Calculated properties

NaLiTaNbO6 [R3] by RPBE → electron band mass 1.43 mₑ
TiSc₂SiO₇ [Cm] by PBE (remark: doubtful) → electron band mass 3.29 mₑ
Sb₂S₃ [R3̄m], 2D sheet, 1 monolayer by r2SCAN+D4 → electron band mass 0.17 mₑ
SnSiO₄ [I4₁md] by LDA → electron band mass 0.28 mₑ
TiHfPbSrO₆ [Pmmm] by BLYP → electron band mass 0.72 mₑ
AlGaO₃ [R32] by mBJ → electron band mass 0.39 mₑ
Li₄SSe [R3̄m] by LDA → electron band mass 0.39 mₑ
Hf₅SiN₈ [R3̄m] by PBEsol → electron band mass 0.33 mₑ